Calculated properties

aqueous Ge(OH)<sub>3</sub>-OGe(OH)<sub>3</sub> + HF + H<sub>3</sub>O⁺ reaction (Ge–O cleavage, GeO<sub>2</sub> cluster model), reactants plus 3 explicit H2O, preformed etchant complex conc. 1 M, associative mechanism by ωB97M-V/C-PCM//B3LYP-D4 (remark: this method missed its lab check; in ωB97M-V/SMD it lies below a neighboring minimum, so is no barrier from that side) -> Gibbs energy ΔG of transition state 2 (transfer of hydrogen) relative to the infinitely separated reactants at 25 °C 25.9 kJ mol⁻¹
acid hydrolysis of the B-O bond in B(OH)<sub>2</sub>-OSi(OH)<sub>3</sub> (a borosilicate glass cluster model) with H<sub>3</sub>O⁺ in aqueous solution, with 3 extra explicit water molecules and 1 M etchant, via an associative route by LC-ωPBE-D3(BJ)/SMD//B3LYP-D4 (remark: this method missed its lab check; in ωB97M-V/SMD it lies below a neighboring minimum, so is no barrier from that side; probably too high, as the hydronium must stay beside the bond) -> Gibbs energy ΔG of transition state 2 (transfer of hydrogen) relative to the infinitely separated reactants at 25 °C 60.5 kJ mol⁻¹
the aqueous cleavage of the Si-Ge bond of SiH2(OH)-Ge(GeH3)3 (a cluster model of SiGe) by HF, 3 further explicit waters, etchant at 1 mol/L, associative path by ωB97M-V/SMD//B3LYP-D4 (remark: this method missed its lab check; in ωB97M-V/SMD it lies below a neighboring minimum, so is no barrier from that side) -> ΔG‡(TS2) with respect to the separated reactants for Si–Ge bond scission at 25 °C 49.2 kJ mol⁻¹
aqueous cleavage of the In-O bond of In(OH)2(H2O)-OGa(OH)2(H2O) (a cluster model of an oxide of In, Ga, Zn or Sn, such as IGZO or ITO) by oxalic acid, 1 M etchant, 3 more waters treated explicitly, bond from the metal to the incoming group forms first by ωB97M-V/C-PCM//B3LYP-D4 (remark: this method missed its lab check; no saddle was found, so a constrained structure stands in for it; includes the metal's uptake of water; the metal may hold too few waters; forms with a further bridge, which can be much lower, were left out) -> ΔG<sub>TS2</sub> relative to the free reactants (In-O bond forming, T = 25 °C) -38.3 kJ mol⁻¹
the aqueous cleavage of the Si-O bond of SiF2-O in the ring SiF2O(SiH2O)4 (a cluster model of SiO2) by H3PO4, 3 further explicit waters, etchant at 1 mol/L, associative path by ωB97M-V/SMD//B3LYP-D4 (remark: this method missed its lab check; in ωB97M-V/SMD it lies below a neighboring minimum, so is no barrier from that side) -> Gibbs energy ΔG of transition state 2 (transfer of hydrogen) relative to the infinitely separated reactants at 25 °C 42.2 kJ mol⁻¹
GeCl<sub>2</sub>(OH)–OGeH<sub>3</sub> + H<sub>3</sub>O⁺(aq) (Ge–O acid hydrolysis, GeO<sub>2</sub> cluster model), with 3 extra explicit water molecules and 1 M etchant, via an associative route by ωB97M-V/SMD//B3LYP-D4 (remark: this method missed its lab check; in ωB97M-V/SMD it lies below a neighboring minimum, so is no barrier from that side) -> Gibbs energy ΔG of transition state 2 (transfer of hydrogen) relative to the infinitely separated reactants at 25 °C 44.4 kJ mol⁻¹, G(TS3, H transfer) − G(isolated reactants) at 25 °C 43.8 kJ mol⁻¹
the aqueous cleavage of the Si-O bond of SiF-O at a corner of the cube Si8O12, whose other corners bear H (a cluster model of SiO2) by water, 3 further explicit waters, in pure water, associative path by PBE0-D3(BJ)/SMD//B3LYP-D4 (remark: this method missed its lab check; in ωB97M-V/SMD it lies below a neighboring minimum, so is no barrier from that side) -> Gibbs energy ΔG of transition state 2 (transfer of hydrogen) relative to the infinitely separated reactants at 25 °C 32.8 kJ mol⁻¹
Si(OH)<sub>2</sub>F–OSi(OH)<sub>3</sub> + H<sub>3</sub>O⁺(aq) (Si–O acid hydrolysis, SiO<sub>2</sub> cluster model), with 3 extra explicit water molecules and 1 M etchant, via an associative route by ωB97M-V/C-PCM//B3LYP-D4 (remark: this method missed its lab check; in ωB97M-V/SMD it lies below a neighboring minimum, so is no barrier from that side; probably too high, as the hydronium must stay beside the bond) -> Gibbs energy ΔG of transition state 2 (transfer of hydrogen) relative to the infinitely separated reactants at 25 °C 70.8 kJ mol⁻¹, G(TS3, H transfer) − G(isolated reactants) at 25 °C 83.5 kJ mol⁻¹, TS4 Gibbs energy ΔG referenced to the separate reactants at 25 °C (Si–O bond rupture) 75.0 kJ mol⁻¹
HCl attack on Ga(OH)<sub>2</sub>(H<sub>2</sub>O)–OSn(OH)<sub>3</sub> with rupture of the Ga–O bond in aqueous solution (molecular model of indium, gallium, zinc or tin oxides such as IGZO or ITO), reactants plus 3 explicit H2O, preformed etchant complex conc. 1 M, incoming group attaches to the metal first by LC-ωPBE-D3(BJ)/SMD//B3LYP-D4 (remark: this method missed its lab check; the vibrations don't confirm a saddle; includes the metal's uptake of water; the metal may hold too few waters; forms with a further bridge, which can be much lower, were left out) -> ΔG‡(TS2) with respect to the separated reactants for Ga–O bond scission at 25 °C -79.4 kJ mol⁻¹
aqueous cleavage of the B-O bond of [B(OH)F2-OSiH3]⁻ (a cluster model of borosilicate glass) by H3PO4, extra explicit H2O: 3, etchant: 1 mol/L, mechanism: dissociative by ωB97M-V/SMD//B3LYP-D4 (remark: this method missed its lab check; no saddle was found, so a constrained structure stands in for it) -> ΔG<sub>TS2</sub> relative to the free reactants (B-O bond forming, T = 25 °C) 60.5 kJ mol⁻¹
aqueous-phase hydrolysis of the In-Sb linkage by water in the In(OH)<sub>2</sub>(H<sub>2</sub>O)-SbH<sub>2</sub> cluster representing InSb, hydrolysis in pure H₂O, 3 explicit waters in addition to the reactants by ωB97M-V/C-PCM//B3LYP-D4 (remark: this method missed its lab check; no saddle was found, so a constrained structure stands in for it; includes the metal's uptake of water; the metal may hold too few waters) -> ΔG‡(TS2) with respect to the separated reactants for In–Sb bond scission at 25 °C 72.7 kJ mol⁻¹
hydrolytic cleavage of the Ge-Ge bond of Ge(GeH<sub>3</sub>)F<sub>2</sub>-GeH<sub>3</sub> in liquid water (cluster model for Ge), microsolvated by 3 additional waters, in pure water, direct adduct-free channel by PBE0-D3(BJ)/SMD//B3LYP-D4 (remark: this method missed its lab check; in ωB97M-V/SMD it lies below a neighboring minimum, so is no barrier from that side) -> Gibbs energy ΔG of transition state 2 (transfer of hydrogen) relative to the infinitely separated reactants at 25 °C 123.5 kJ mol⁻¹